Computed values

Compound; Space group; System; Method; Remark; Result
monoclinic W3VS7Se; Pm; neutral vacancy on the S sublattice (site 3 of 7), 24-atom cell; rVV10; -; "density of states within about 0.4 eV of the Fermi energy 0.308 states/eV per atom; spin polarization near EF -6.59 %; net spin magnetization integrated over the cell 1.096 μB; largest local spin magnetic moment μ_spin 0.532 μB"
double perovskite Ba2DyNbO6; -; -; PBEsol; -; "density of states within about 0.4 eV of the Fermi energy 0.455 states/eV per atom; spin polarization near EF -99.90 %; largest local spin magnetic moment μ_spin 4.831 μB"
VCr2AlB4; Pmmm; -; r2SCAN; -; density of states within about 0.4 eV of the Fermi energy 0.362 states/eV per atom
Ni2TeSe3; -; sheet; HSE03; -; density of states within about 0.4 eV of the Fermi energy 0.309 states/eV per atom
rhombohedral Sc4Au3Sn; R-3m; Ge on the Sn site, 1 in 4; HSE06; -; density of states within about 0.4 eV of the Fermi energy 0.437 states/eV per atom
tetragonal YbNi2Si2; I4/mmm; Co on the Ni site, 1 in 10; BEEF-vdW; doubtful; density of states within about 0.4 eV of the Fermi energy 0.627 states/eV per atom
monoclinic ZrSn3S6Te2; Cm; -; r²SCAN+SOC; -; density of states within about 0.4 eV of the Fermi energy 0.173 states/eV per atom
BaPtZn4; Pmma; neutral Zn vacancy (site 2 of 3), 24-atom cell; LDA; -; density of states within about 0.4 eV of the Fermi energy 0.456 states/eV per atom
Pd2Ni3; Pm; -; PBEsol; -; "density of states within about 0.4 eV of the Fermi energy 1.483 states/eV per atom; spin polarization near EF -60.61 %; largest local spin magnetic moment μ_spin 0.788 μB"
hexagonal AlB2; P6/mmm; Li on the Al site, 1 in 24; HSEsol+SOC; -; density of states within about 0.4 eV of the Fermi energy 0.096 states/eV per atom
trigonal In6P2As3Sb; P3m1; neutral vacancy on the In sublattice (site 4 of 6), 36-atom cell; HSE06; -; density of states within about 0.4 eV of the Fermi energy 0.294 states/eV per atom
monoclinic W3MoGe2Si6; C2/m; As on the Si site (next to 3 Mo, 5 Si and 2 W), 1 in 18; r2SCAN; -; density of states within about 0.4 eV of the Fermi energy 0.150 states/eV per atom
ZrGa2Al; I-4m2; neutral Zr-on-Al antisite, 36-atom cell; r²SCAN+SOC; -; density of states within about 0.4 eV of the Fermi energy 0.319 states/eV per atom
C38-type MnAlGe; -; Fe on the Ge site, 1 in 8; PBEsol; -; "density of states within about 0.4 eV of the Fermi energy 0.513 states/eV per atom; spin polarization near EF -7.92 %; net spin magnetization integrated over the cell 15.05 μB; largest local spin magnetic moment μ_spin 2.004 μB"
rhombohedral Ge2Si3C2; R3m; -; HISS; -; density of states within about 0.4 eV of the Fermi energy 0.069 states/eV per atom
orthorhombic MoPt2SiGe2; Pmc2_1; -; SCAN+rVV10; -; density of states within about 0.4 eV of the Fermi energy 0.227 states/eV per atom
rhombohedral Nb3Mo3CuAl; R3; -; vdW-DF-cx; -; density of states within about 0.4 eV of the Fermi energy 1.098 states/eV per atom
trigonal GaAl2N2P; P3m1; Pb on the Al site (site 3 of 4), 1 in 16; r²SCAN+SOC; -; density of states within about 0.4 eV of the Fermi energy 0.082 states/eV per atom
keithconnite (Pd20Te7); -; -; PBEsol; -; density of states within about 0.4 eV of the Fermi energy 0.445 states/eV per atom
orthorhombic ZrCu4Al8; Immm; -; HISS; -; density of states within about 0.4 eV of the Fermi energy 0.260 states/eV per atom
TaS5; P21/m; -; rVV10; -; "density of states within about 0.4 eV of the Fermi energy 0.312 states/eV per atom; polycrystalline shear modulus in the Voigt-Reuss-Hill approximation 15.55 GPa; Young's modulus (Voigt–Reuss–Hill average) 40.44 GPa; VRH Poisson's ratio 0.301"
gamma-MoC; -; Sb on the Mo site, 1 in 18; HSE06; -; density of states within about 0.4 eV of the Fermi energy 0.197 states/eV per atom
trigonal Ti4CuNiAl6; P-3m1; -; LDA; -; "density of states within about 0.4 eV of the Fermi energy 0.932 states/eV per atom; largest local spin magnetic moment μ_spin 0.000 μB"
monoclinic HfTe3; P2_1/m; S on the Te site (site 1 of 3), 1 in 24; r²SCAN+D3(BJ); -; density of states within about 0.4 eV of the Fermi energy 0.258 states/eV per atom